Calculated properties

1. free-standing (100) slab of monoclinic (P21/c) HfO$_{2}$ with 6 cation layers, adsorbate density 2 NH$_{3}$/27 Å² on each face: PBEsol on r2SCAN+rVV10 geometries (remark: not checked against measurements) surface energy per unit area (mean of both faces, relative to the crystal and free NH3 at 0 K) 0.4 J/m2, ΔE vs. bulk m-phase (P21/c) and free NH$_{3}$ at 0 K 104.3 meV per cation, reaction energy per NH$_{3}$ taken up by the bare film (negative if exothermic) -1.228 eV
2. free-standing (100) slab of monoclinic (P21/c) Hf$_{0.5}$Zr$_{0.5}$O$_{2}$ with 6 cation layers, alternating Hf and Zr planes, bare surfaces: r2SCAN+rVV10 (remark: not checked against measurements) eff. coordination no., cation layer 1 from the surface, avg. of both faces 5.2, eff. coordination no., cation layer 2 from the surface, avg. of both faces 6.7, eff. coordination no., cation layer 3 from the surface, avg. of both faces 6.8
3. OH-terminated α-quartz SiO$_{2}$(0001) (geminal silanols, 9.7 OH/nm²), etch step (*O)2SiF2 + FNO(g) → (*O)SiF3 + *ONO (FNO breaking the Si-O back bond), supercell cross-section 1.44 nm²: transition-state theory on HSE06-D3(BJ)//r2SCAN+rVV10 with a ωB97M-V cluster correction (remark: r2SCAN+rVV10 missed its lab check on barriers; a lower path may exist) log₁₀ of the barrier-crossing rate (s⁻¹ per free site) from the gas phase at 25 °C and 1 Torr -14.1, log₁₀ of the barrier-crossing rate (s⁻¹ per free site) from the gas phase at 250 °C and 1 Torr -7.9, log₁₀ of the barrier-crossing rate (s⁻¹ per free site) from the gas phase at 600 °C and 1 Torr -4.4, log10 k (k in s⁻¹, reaction from the adsorbed state, 25 °C) -7.8, log10 k (k in s⁻¹, reaction from the adsorbed state, 250 °C) 0.2, log10 k (k in s⁻¹, reaction from the adsorbed state, 600 °C) 4.4
4. RuAl(001)/BaTiO$_{3}$(001)/RuAl(001) capacitor (P4mm film, Ru-terminated electrodes) under short-circuit boundary conditions, monodomain ferroelectric of 17 cation planes with TiO$_{2}$ terminations, CsCl-type RuAl epitaxially strained to it, atomically sharp interfaces: TASK on r2SCAN+rVV10 geometries (remark: not checked against measurements; the electrode is strained by up to 5.9%; carriers spilled into the film in r2SCAN+rVV10, so barriers and fields reflect a pinned band edge, not the interface) E$_{z}$ in the film (+z along the out-of-plane polarization) -2.4 MV/cm
5. Al (space group Fm-3m), Mn-O pair (Mn on Al's site and interstitial O), 108-site supercell, 3.41 Å apart, sharing 2 host neighbours, O beside 4 Al: r2SCAN (remark: not checked against measurements; may not be converged with the k-mesh) binding energy E$_{b}$ (positive values indicate an attractive interaction) -0.016 eV
6. aqueous conversion of [Zr(H3SiO4)(OH)3(H2O)2] (distorted octahedral, singlet, ligand bound by 1 O, protonated at O ×3) to [Zr(H3SiO4)(OH)3(H2O)3] (capped trigonal prismatic, singlet, ligand bound by 1 O, protonated at O ×3), balanced by liquid water; ligand, in any protonation state: silicate: ωB97M-V/SMD//B3LYP-D4 with no outer waters (remark: not checked against measurements) standard-state Gibbs free energy change (25 °C) 44.0 kJ/mol
7. gaseous AuCl(PMe3)⁺, doublet, cation of: chloro(trimethylphosphine)gold: ωB97X-D3(BJ) Hirshfeld charge of the gold atom 0.40 e, Hirshfeld charge of the chlorine atom -0.08 e, Hirshfeld charge on the trimethylphosphine ligand 0.68 e, Hirshfeld spin population ρ$_{spin}$(Au) 0.40, Hirshfeld spin population ρ$_{spin}$(Cl) 0.43, trimethylphosphine ligand spin population (Hirshfeld analysis) 0.18
8. gaseous GaPhCl2, name: dichloro(phenyl)gallium: binary-encounter-Bethe (BEB) theory on Hartree-Fock orbitals with an ωB97M-V threshold (remark: not checked against measurements) total electron-impact ionization cross section at the peak 20.4 Å², peak position of the electron-impact ionization cross section 74 eV
9. amorphous 2:1:1 indium-gallium-zinc oxide, O atom (neighbours Zn at 2.04 Å (which has 4 O), In at 2.18 Å (5 O), In at 2.20 Å (5 O), In at 2.25 Å (6 O)), pristine structure from quench run 3, 1 eV line broadening, absolute energy scale set by the measured peak of ZnO: LAK with a full core hole on r2SCAN geometries (remark: such values missed their lab check; a learned potential made the glass) oxygen K-edge XAS onset (0.25 Mb cross-section threshold) 531.55 eV, O K-edge XAS centroid (528–548 eV) 538.12 eV, position of the 1st of 3 absorption peaks at the O K edge 533.9 eV, energy of the 2nd of 3 peaks in the O K-edge XANES 537.2 eV, hν at O K-edge XAS peak 3 of 3 545.6 eV
10. amorphous 10:1:1 indium-gallium-zinc oxide, Zn atom (bonded to 4 O; to 5 O without the defect; 3.95 Å from the defect) at an O vacancy (charge +2; the missing O was bonded to 2 In and 1 Ga; nearest metals In at 2.0 Å, In at 2.2 Å, Ga at 2.3 Å, In at 3.6 Å and Zn at 3.8 Å): r2SCAN (remark: not checked against measurements; a learned potential made the glass; includes a lasting rearrangement of the glass; without the cell's charged background, about 0.2 eV higher per unit of positive charge; with the core hole its sign may differ) ΔE$_{B}$(Zn 1s, initial state) with respect to the pristine-film Zn average -0.37 eV, initial-state Zn 1s core-level binding energy shift relative to the same atom in the defect-free structure 0.12 eV
11. wurtzite Ga0.75Sc0.25N with Y on 8.33% of the cation sites, stress-free, one quasi-random Ga32Sc12Y4N48 cell, single domain: r2SCAN (remark: not checked against measurements) C11 268 GPa, C12 138 GPa, C13 117 GPa, C33 225 GPa, C44 75 GPa
12. Pca2_1 HfO$_{2}$:(Al,Sc) with 3.12% Al and 3.12% Sc on the cation sublattice and 1.56% charge-compensating V_O on the O sublattice, all stresses relaxed to zero, one SQS model Hf$_{30}$AlScO$_{63}$, homogeneous (not domain-wall) switching with polar and spacer layers swapped: r2SCAN+rVV10 (remark: not checked against measurements; another path to the same state is lower) polarization switching barrier 88.5 meV per formula unit
13. solution equilibrium [TiO(OH)$_{4}$]^2- + C$_{3}$H$_{4}$O$_{4}$ <=> [TiO(C$_{3}$H$_{2}$O$_{4}$)(OH)$_{2}$]^2- + 2 H$_{2}$O with water as the solvent, ligand, in any protonation state: malonate: ωB97M-V/SMD//B3LYP-D4 with 12 explicit outer waters (remark: not checked against measurements, and ωB97M-V/SMD's mean absolute error on binding constants is 1.8 log units) log10(K$_{eq}$) at T = 25 °C 14.8, ΔG° of reaction at 25 °C -84.3 kJ/mol
14. a free-standing (111) film of 5 cation layers cut from polar orthorhombic (Pca21) ZrO2, polar axis c, with 2 × (O replaced by NH) on each face per 46 Å² cell: one-shot HSE06 on r2SCAN+rVV10 orbitals and geometries (remark: this method missed its lab check; sensitive to the arrangement of H; the k-mesh can miss a band edge) bulk-referenced IP on the positive side of the polarization 6.22 eV, bulk-based ionization potential (IP) of the negative polar face 7.62 eV
15. H-terminated Si(001)-(2×1) except at the reaction site, reaction SiH2Cl2(g) → SiH2Cl* + Cl* (dissociative adsorption; SiH2Cl goes to the Si atom and Cl to the Sb atom) at the two atoms of one dimer (bare Si and bare Sb), periodic surface cell, 2.36 nm²: HSE06-D3(BJ)//r2SCAN+rVV10 (remark: not checked against measurements; other bonds change too; the surface rearranged as it relaxed) reaction energy with the separated reactants as the zero of energy, to the product -0.20 eV
16. amorphous In-Ga-Zn oxide (In:Ga:Zn = 2:1:2), In atom (neighbours O at 2.04, 2.08, 2.13, 2.16 and 2.18 Å; nearest metal Zn at 3.01 Å; 4.5 Å from the defect) at interstitial H (charge 0; as H on metal; nearest metals Zn at 1.7 Å, Ga at 3.0 Å, Zn at 3.4 Å, In at 3.4 Å and In at 3.5 Å): LAK on r2SCAN geometries (remark: a learned potential made the glass; the structure isn't a minimum in HSE06; this form is never the stable one in HSE06) atomic s spin population ρ$_{s}$ in the PAW sphere -0.001 electrons, p contribution to the atom's net spin in its projector augmented-wave (PAW) sphere 0.000 electrons, d-projected spin population within the atomic PAW sphere 0.001 electrons
17. Ruddlesden-Popper Sr3Ti2O7 with 4 Pb for Sr in 2 formula units, lowest arrangement found, stress-free, space group C2/m: r2SCAN+rVV10 (remark: not checked against measurements; functionals give different space groups) mean bond distance around Pb 2.471 Å, smallest nearest-neighbor distance around Pb 2.379 Å, effective coordination number (ECoN) of Pb 5, Δr$_{max}$(Pb) from the ideal site 0.17 Å, mean bond distance around Sr 2.757 Å, smallest nearest-neighbor distance around Sr 2.699 Å
18. interstitial F at the metastable form of the coincidence interface of Al-terminated θ-CuAl2(001) with Ta-terminated WC-type TaN(0001), 1 solute per 1.08 nm², 3:15 surface unit cell match, twist angle 15°, TaN strain 0.1% and -3.7%: RPBE (remark: the same calculation in r2SCAN missed its lab check; an idealized interface, with no sites tried inside the TaN; the clean interface may be only metastable; the conductor would break within itself first; the fracture surfaces are metastable) change in ideal work of separation per segregant atom, Rice-Wang thermodynamic model, segregant on the TaN fracture surface (negative if embrittling) -1.07 eV
19. fully passivated Si(100)-2×1 with one OH on each dimer atom along one side of the row and one H on each along the other, band of the Si-O stretch of OH bonded to Si (one mode per cell) at the reacting site before the step O-H* + SiMe3(NMe2) → O-SiMe3* + HNMe2, supercell cross-section 1.2 nm²: rev-vdW-DF2 (remark: not checked against measurements) integrated IR absorption intensity per cell, polarised along the surface normal 56 km/mol
20. one Mn atom on free-standing pristine monolayer GaSe, at the transition state for passing through: r2SCAN+rVV10 sheet distortion energy (E$_{dist}$) 1.33 eV
21. am-InGaZnO$_{4}$, O atom (bonded to 3 In and 1 Zn at 2.03 to 2.24 Å), quenched structure 5, no defects: r2SCAN with semicore states (remark: such values missed their lab check; a learned potential made the glass) ¹⁷O C_Q 2.76 MHz
22. NaCl-type MgO, (001) film at 0% biaxial strain, space group Fm-3m, pseudocubic axes a ≤ b: PBEsol (remark: the same calculation in r2SCAN+rVV10 missed its lab check; r2SCAN+rVV10 missed a lab check of how strain shifts anatase's soft mode) soft-mode frequency ω$_{s}$ in the a direction 391 cm⁻¹, soft-mode frequency along the b axis 391 cm⁻¹, c-axis soft-mode frequency 391 cm⁻¹, fractional soft-mode contribution to ε$_{ion}$ along a 1, soft-mode fraction of the ionic dielectric constant along b 1, fraction of the c-axis ionic permittivity due to the soft mode 1
23. aqueous Si-O scission with HF$_{2}$⁻ as the etching species (SiF$_{3}$-OSi(OH)$_{2}$F cluster for SiO$_{2}$), with 3 extra explicit water molecules and 1 M etchant, via an associative route: PBE0-D3(BJ)/SMD//B3LYP-D4 (remark: this method missed its lab check) Gibbs free energy of association of the separated reactants into the reactant complex at 25 °C -4.2 kJ/mol, free energy of TS1 (Si–F formation with H transfer) relative to the isolated reactants at 25 °C 6.3 kJ/mol, free energy of intermediate 1 (adduct) at 25 °C with respect to the separated reactants -36.6 kJ/mol, Gibbs free energy of TS2 (Si–F bond formation with H transfer) relative to the separated reactants at 25 °C -7.3 kJ/mol, ΔG of the second intermediate vs. separated reactants (adduct, 25 °C) -33.9 kJ/mol, relative Gibbs energy of intermediate 3 (adduct, 25 °C, separated reactants = 0) -40.3 kJ/mol
24. AlNi (space group Pm-3m, #221), [011]-oriented step edge on the aluminum-terminated (100) face, unreconstructed, one layer high, from the vicinal (2 -1 1) surface with terraces 4.0 Å wide, third lowest-energy edge termination in PBEsol at midway chemical potentials, whose least coordinated atom is Al with 4 neighbours, with 1 more Al atom per period than the crystal and its terraces would have, for the Ni atom with 13 neighbours within 2.98 Å: PBEsol outward displacement from the bulk position normal to the vicinal surface 0.01 Å, mean signed deviation of bond lengths from their bulk values -0.3 %, centre of the occupied d band (ε$_{d}$ − E$_{F}$) -2.39 eV